## LaCoNi [P-6m2], neutral N in an interstitial position, 24-site supercell
PBEsol results
remark: doubtful: the average over energy may be far from the value at the Fermi level itself, and can even change the other way
average DOS within approximately ±0.4 eV of the Fermi level: 1.100 states/eV per atom

## FeCo14Ge [P4/mmm]
LDA results
average DOS within approximately ±0.4 eV of the Fermi level: 1.423 states/eV per atom
spin polarization near E_F: -31.10 %
highest spin magnetic moment among all atomic sites: 2.363 μ_B

## Rb2PdPtO4 [Pm], neutral Rb vacancy (next to 6 O and 3 Pt), 32-site supercell
HSE06 results
remark: doubtful: the average over energy may be far from the value at the Fermi level itself, and can even change the other way
average DOS within approximately ±0.4 eV of the Fermi level: 0.386 states/eV per atom

## Ga3AlN3As [Cm]
v2-sregTM results
average DOS within approximately ±0.4 eV of the Fermi level: 0.058 states/eV per atom

## HfZr3Ti2Ni2 [I4mm]
PBEsol results
average DOS within approximately ±0.4 eV of the Fermi level: 1.055 states/eV per atom
E_mix (ref. Hf2TiNi and Zr2TiNi, both P4/mmm): -0.237 meV/atom

## Sc2IrO6 [P42/mnm], neutral O vacancy (site 1 of 2), 36-atom cell
HSEsol results
remark: doubtful: the run may have ended in a false, metastable or unconverged electronic or spin state
average DOS within approximately ±0.4 eV of the Fermi level: 0.251 states/eV per atom

## TiCoAl2 [P4/mmm], neutral Co vacancy, 32-site supercell
r2SCAN results
average DOS within approximately ±0.4 eV of the Fermi level: 0.657 states/eV per atom

## β-TiCu4, (100) facet, film thickness 8.9 Å
r2SCAN+D3(BJ) results
average DOS within approximately ±0.4 eV of the Fermi level: 0.535 states/eV per atom